First-principles data

ScAuGa (space group P-6m2) was studied in r²SCAN, where its heat of formation equals -0.80 eV per atom.